MoCl5 adsorbed on bare GaAs(110), coverage 0.74 per nm², intact by r2SCAN+rVV10 (remark: partly dissociated, with a bond stretched by over 18%) -> shortest bond from adsorbate Mo to surface As 2.54 Å, shortest bond from adsorbate Cl to surface Ga 2.33 Å, largest Δd(Mo-Cl) on adsorption 0.495 Å